Calculated properties

- loss of H⁺ from [Sn(C$_{5}$H$_{7}$O$_{2}$)(H$_{2}$O)$_{2}$]⁺ to give [Sn(C$_{5}$H$_{7}$O$_{2}$)(OH)(H$_{2}$O)] in water, ligand, in any protonation state: acetylacetonate: PBE0-D3(BJ)/SMD//B3LYP-D4 with 12 explicit outer waters (remark: the same calculation in ωB97M-V/SMD missed its lab check; the method's mean absolute error on like measurements is 2.2 log units) acid dissociation constant (pKa) at 25 °C 2.1
- reaction [Co(C$_{2}$HO$_{4}$)(H$_{2}$O)$_{5}$]²⁺ ⇌ [Co(C$_{2}$O$_{4}$)(H$_{2}$O)$_{4}$]⁺ + H$_{2}$O + H⁺ in aqueous solution, ligand, in any protonation state: oxalate: ωB97M-V/SMD//B3LYP-D4 with 12 explicit outer waters plus a DLPNO-CCSD(T) correction found without them (remark: the same calculation in ωB97M-V/SMD missed its lab check; the method's mean absolute error on like measurements is 1.9 log units; a structure keeps a stray imaginary mode; a large T1 diagnostic) acid dissociation constant (pKa) at 25 °C -9.8
- aqueous-phase deprotonation reaction [Sr(NH$_{2}$OH)(H$_{2}$O)$_{7}$]²⁺ → [Sr(NH$_{2}$OH)(OH)(H$_{2}$O)$_{6}$]⁺ + H⁺, ligand, in any protonation state: hydroxylamine: PBE0-D3(BJ)/SMD//B3LYP-D4 with 12 explicit outer waters (remark: the same calculation in ωB97M-V/SMD missed its lab check; the method's mean absolute error on like measurements is 2.2 log units) acid dissociation constant (pKa) at 25 °C 11.8
- aqueous H⁺ dissociation ([Cd(C$_{3}$H$_{2}$O$_{4}$)(H$_{2}$O)$_{6}$] = [Cd(C$_{3}$H$_{2}$O$_{4}$)(OH)(H$_{2}$O)$_{3}$]⁻ + 2 H$_{2}$O + H⁺), ligand, in any protonation state: malonate: PBE0-D3(BJ)/SMD//B3LYP-D4 with no outer waters and a literature proton hydration energy (remark: the same calculation in ωB97M-V/SMD missed its lab check; the method's mean absolute error on like measurements is 4.1 log units) acid dissociation constant (pKa) at 25 °C 10.4
- loss of H⁺ from [Sc(C$_{6}$H$_{6}$O$_{7}$)(H$_{2}$O)$_{4}$]⁺ to give [Sc(C$_{6}$H$_{5}$O$_{7}$)(H$_{2}$O)$_{4}$] in water, ligand, in any protonation state: citrate: ωB97M-V/SMD//B3LYP-D4 with 12 explicit outer waters (remark: this method missed its lab check; the method's mean absolute error on like measurements is 1.6 log units) acid dissociation constant (pKa) at 25 °C 3.1, standard reaction free energy ΔG° at 25 °C 17.7 kJ/mol
- loss of H⁺ from [Cd(CH$_{2}$N$_{5}$)(H$_{2}$O)$_{5}$]⁺ to give [Cd(CH$_{2}$N$_{5}$)(OH)(H$_{2}$O)$_{4}$] in water, ligand, in any protonation state: 5-aminotetrazolate: PBE0-D3(BJ)/SMD//B3LYP-D4 with 12 explicit outer waters (remark: the same calculation in ωB97M-V/SMD missed its lab check; the method's mean absolute error on like measurements is 2.2 log units) acid dissociation constant (pKa) at 25 °C 7.7
- aqueous H⁺ dissociation ([Ce(C$_{2}$H$_{5}$O$_{7}$P$_{2}$)(H$_{2}$O)$_{6}$] = [Ce(C$_{2}$H$_{4}$O$_{7}$P$_{2}$)(H$_{2}$O)$_{4}$]⁻ + 2 H$_{2}$O + H⁺), ligand, in any protonation state: 1-hydroxyethane-1,1-diphosphonate: LC-ωPBE-D3(BJ)/SMD//B3LYP-D4 with no outer waters and a literature proton hydration energy (remark: the same calculation in ωB97M-V/SMD missed its lab check; the method's mean absolute error on like measurements is 4.1 log units) acid dissociation constant (pKa) at 25 °C 10.5
- H⁺ release from [Ru(C$_{3}$H$_{4}$N$_{2}$)$_{2}$(H$_{2}$O)$_{4}$]³⁺ to form [Ru(C$_{3}$H$_{4}$N$_{2}$)$_{2}$(OH)(H$_{2}$O)$_{3}$]²⁺ in aqueous solution, ligand, in any protonation state: pyrazole: ωB97M-V/SMD//B3LYP-D4 with no outer waters and a literature proton hydration energy (remark: this method missed its lab check; the method's mean absolute error on like measurements is 4.1 log units) acid dissociation constant (pKa) at 25 °C -6.7, standard reaction free energy ΔG° at 25 °C -38.3 kJ/mol
- reaction [Ce(C$_{2}$H$_{6}$O$_{7}$P$_{2}$)(OH)(H$_{2}$O)$_{5}$]⁺ ⇌ [Ce(C$_{2}$H$_{5}$O$_{7}$P$_{2}$)(OH)(H$_{2}$O)$_{4}$] + H$_{2}$O + H⁺ in aqueous solution, ligand, in any protonation state: 1-hydroxyethane-1,1-diphosphonate: r2SCAN-D4/SMD//B3LYP-D4 with 12 explicit outer waters (remark: the same calculation in ωB97M-V/SMD missed its lab check; the method's mean absolute error on like measurements is 2.6 log units) acid dissociation constant (pKa) at 25 °C -4.7
- loss of H⁺ from [Sr(C$_{2}$H$_{4}$NO$_{2}$)(H$_{2}$O)$_{7}$]⁺ to give [Sr(C$_{2}$H$_{4}$NO$_{2}$)(OH)(H$_{2}$O)$_{6}$] in water, ligand, in any protonation state: glycinate: r2SCAN-D4/SMD//B3LYP-D4 with no outer waters and a literature proton hydration energy (remark: the same calculation in ωB97M-V/SMD missed its lab check; the method's mean absolute error on like measurements is 4.0 log units) acid dissociation constant (pKa) at 25 °C 16.9
- reaction [Sc(HSO$_{4}$)(H$_{2}$O)$_{6}$]²⁺ ⇌ [Sc(SO$_{4}$)(H$_{2}$O)$_{5}$]⁺ + H$_{2}$O + H⁺ in aqueous solution, ligand, in any protonation state: sulfate: PBE0-D3(BJ)/SMD//B3LYP-D4 with no outer waters and a literature proton hydration energy (remark: the same calculation in ωB97M-V/SMD missed its lab check; the method's mean absolute error on like measurements is 4.1 log units) acid dissociation constant (pKa) at 25 °C -8.3
- aqueous conversion of B(H$_{3}$SiO$_{4}$)(OH)$_{2}$ and H$_{2}$O into the B(H$_{3}$SiO$_{4}$)(OH)$_{3}$⁻ anion and H⁺, ligand, in any protonation state: silicate: ωB97M-V/C-PCM//B3LYP-D4 with no outer waters and a literature proton hydration energy (remark: the same calculation in ωB97M-V/SMD missed its lab check) acid dissociation constant (pKa) at 25 °C 10.6